Computed values

| compound | symmetry | system | measured | method | remark | result |
|---|---|---|---|---|---|---|
| bismuth sulfide (Bi3S4) | R-3m, #166 | - | - | rVV10 | - | heat of formation -0.4 eV/atom |
| Au7Co intermetallic | Fm-3m, #225 | in the unit cell of Ir7Co | - | DFT-HSE06 | - | magnetic moment per atom 0.3 μB per atom |
| manganese iron cobalt carbide (Mn2FeCoC4) | I-4, #82 | -1.2% [001] uniaxial strain | - | DFT-HSE06 | - | calculated band-gap energy 0.0 eV |
| IrAuCd2In2 intermetallic | P4/mmm, #123 | - | - | OFR2 | doubtful: it includes the strain energy of another functional's geometry | heat of formation -0.1 eV/atom |
| Mg2GaN | R-3m | - | - | PET-OMat-S (machine-learned potential) | - | B0 62 GPa |
| SnGe3Se3Te | Amm2 | +1% biaxial strain in the (100) plane | - | r2SCAN0 | - | calculated smallest valence-to-conduction band gap at the same k-point 1.250 eV; median energy of optical transitions 2.618 eV |
| HfTaTeSSe2 | C2/m, #12 | +0.8% biaxial strain parallel to (010) | - | r2SCAN+D3(BJ) | - | V/N 25 Å³ per atom |
| strontium vanadium selenide (Sr3V2Se7) | I4/mmm, #139 | - | - | DFT-HSE06 | - | calculated band-gap energy 0.0 eV |
| B-Ta2O5 | C2/c | - | Ta2O5 (phase not stated): band gap 4.0 eV (approximate) | CAM-B3LYP | - | calculated band-gap energy 7.8 eV |
| C4H10 | P2_1/c, #14 | -1.2% biaxial strain parallel to (001) | - | rVV10 | doubtful: two programs disagree under rVV10 | conduction-band effective mass 1.92 m0 |
| Ga2Al3O8 | C2/m | -1% uniaxial strain along [100] | - | DFT-PBEsol | - | DOS within ~0.4 eV of EF 0.379 states/eV per atom; elastic strain energy 0.619 meV per atom; uniaxial stress (+ tensile, − compressive) -1.885 GPa |
| double perovskite Ba2ZnWO6 | - | - | - | DFT-PBEsol | doubtful | mh* (harmonic average over directions) 0.819 m0 |
| CrFCl2 | Immm | +2% biaxial strain in the (001) plane | - | r2SCAN+rVV10+SOC | - | highest spin magnetic moment among all atomic sites 2.921 μB; largest magnitude of the atomic orbital moment μL 0.023 μB |
| ICl3 | P-1, #2 | - | - | r2SCAN+D3(BJ) | - | mh* (harmonic average over directions) 2.037 m0 |
| europium tin zinc telluride (Eu3SnZnTe5) | R3m, #160 | +1.5% biaxial strain parallel to (0001) | - | DFT-r2SCAN | - | magnetic moment per atom 2.1 μB per atom |
| vanadium arsenide (VAs2) | I4/mmm, #139 | - | - | vdW-DF3-opt1 | - | V/N 15 Å³ per atom |